{"formula": "the gas-phase dissociative electron attachment e⁻ + ReBr4 → ReBr3 + Br⁻", "xc": "ωB97M-V//ωB97X-D3(BJ)", "remark": "not checked against measurements", "thermochemical threshold at 0 K [eV]": -0.69}
{"formula": "amorphous InGaZnO_x (In/Ga/Zn molar ratio 2/1/3)", "case": "In atom (neighbours O at 2.11, 2.12, 2.13, 2.13, 2.33 and 2.35 Å; nearest metal Ga at 3.06 Å; 3.94 Å from the defect) at interstitial H (charge 0; as H on metal; nearest metals Zn at 1.6 Å, Zn at 1.7 Å, Zn at 1.9 Å, Zn at 3.2 Å and Zn at 3.2 Å)", "xc": "r²SCAN", "remark": "a learned potential made the glass; the structure isn't a minimum in HSE06; this form is never the stable one in HSE06", "s-orbital spin population in the atom's PAW sphere [electrons]": -0.003, "p component of the local spin magnetization in the PAW sphere [electrons]": 0.000, "d-orbital spin population in the atom's PAW sphere [electrons]": 0.004}
{"formula": "the aqueous cleavage of the Ge-N bond of Ge(OH)3-NH2 (a cluster model of the oxidised surface of a nitride of Ge) by H2O2 (keeping its O-O bond)", "case": "3 further explicit waters, etchant at 1 mol/L, an alternative to the lowest path found, associative path", "xc": "PBE0-D3(BJ)/SMD//B3LYP-D4", "remark": "this method missed its lab check", "free energy of activation ΔG_act (25 °C, max. rise from reactants or any prior minimum) [kJ mol⁻¹]": 41.1}
{"formula": "amorphous TiO2 surface bearing 4.1 OH groups per nm²", "case": "reaction AcOH → OAc* + H* (by O-H scission; AcOH = acetic acid), lateral cell area: 1.46 nm²", "xc": "r2SCAN+rVV10", "remark": "one patch of a glass that a learned potential made", "qB(reacting Ti, TS) from Bader charge analysis [e]": 2.32, "qB(reacting H, TS) from Bader charge analysis [e]": 0.65}
{"formula": "NbAl3", "sg": "I4/mmm", "case": "cleavage along the (100) plane, D022 structure, cut between atomic planes 1.92 Å apart, with Nb and Al outermost on both sides", "xc": "RPBE on rescaled r2SCAN geometries", "remark": "not checked against measurements", "relaxed W_sep (1×1 cell, total for the two surfaces) [J/m²]": 3.74, "unrelaxed work of separation (both surfaces combined) [J/m²]": 3.83, "rigid-block cohesive strength estimated at the separation of maximum traction in r2SCAN [GPa]": 27.2}
{"formula": "SrTiO3 (perovskite)", "case": "(111)-oriented film, in-plane lattice parameters fixed to those of SrMoO3, space group Cc (No. 9)", "xc": "HSE06 on r2SCAN+rVV10 geometries", "remark": "not checked against measurements; functionals give different space groups", "calculated bandgap [eV]": 3.59}
{"formula": "P21/c ZrO2 with 18.8% of the cations replaced by Gd, charge-balanced by O vacancies at 4.69% site concentration", "case": "zero external stress, random alloy modelled by one Zr26Gd6O61 SQS", "xc": "GGA-PBEsol", "remark": "not checked against measurements", "direction-averaged optical permittivity": 5.06}
{"formula": "amorphous SiO2 surface bearing 4.1 OH groups per nm²", "case": "tricarbonyl(1,3-cyclohexadiene)ruthenium adsorbed on a full inhibitor layer of (dimethylamino)trimethylsilane (bound by SiMe3(NMe2) + H* → SiC3H9* + C2H7N; 2.8 per nm²), less one molecule per cell,, lateral cell area: 1.45 nm²", "xc": "transition-state theory on ωB97M-V//r2SCAN+rVV10", "remark": "not checked against measurements; one patch of a glass that a learned potential made; the slab has a lower form; with estimated vibrations", "activation energy for molecular desorption from the Arrhenius equation at 250 °C [eV]": 0.64, "log10 of the molecular desorption rate constant in s⁻¹ at 150 °C": 10.4, "log10 of the molecular desorption rate constant in s⁻¹ at 250 °C": 11.8, "log10 of the molecular desorption rate constant in s⁻¹ at 350 °C": 12.8}
{"formula": "zinc-blende GaAs", "case": "vacant Ga site next to an O atom occupying an As lattice site, charge 0, spin 1, about Cs symmetry, nucleus: O with 3 Ga at 2.00 Å, part of the defect, 4.43 Å from the atom with the most spin", "xc": "HSE", "smallest-magnitude principal value of the ¹⁷O hyperfine tensor [MHz]": 0.06, "principal component of A(¹⁷O) with the second-largest magnitude [MHz]": 0.13, "¹⁷O HFC principal value Aii (greatest in magnitude) [MHz]": 0.38, "core contribution to the ¹⁷O Fermi contact term [MHz]": 0.20}
{"formula": "an adlayer of HCOO on Ru(0001)", "case": "1.02 nm² cell", "xc": "rev-vdW-DF2", "eΦ at an adsorbate coverage of 9.8 per nm² [eV]": 6.33, "Δq_Bader per adsorbate (mean, negative for electron gain) at 9.8 nm⁻² [e]": -0.49}
{"formula": "gas-phase reaction SiF4 + H2O → SiF3(OH) + HF", "xc": "CCSD(T)//PBE0-D3(BJ)", "reaction enthalpy change, ΔH_rxn (298 K) [kJ mol⁻¹]": 31.3}
{"formula": "β-Si3N4(0001) with 6.0 NH2 and 6.0 NH per nm²", "case": "Cl atom (in ClH2Si; bonded to Si) of the adsorbed product of the step N-H* + SiH2Cl2 → N-SiH2Cl* + HCl, coverage 0.67 per nm²", "xc": "PBEsol ΔSCF on r2SCAN+rVV10 geometries", "remark": "its lab check passed, but had no case like this; the product may have lower forms", "chlorine 2p3/2 ionisation energy referred to the adsorbate-free surface's vacuum level after calibration against a single measured line [eV]": 204.01}